Calculated properties

We ran r²SCAN+D3(BJ) on a (100) slab of ordered Sn0.5Si0.5O2 in I-4 (slab thickness = 5.3 Å) and found that its IP is 8.09 eV. When a (100) slab of alpha-lead(IV) oxide in Pbcn (slab thickness = 10.1 Å) is calculated with HSE06 hybrid DFT, the IP is 8.65 eV.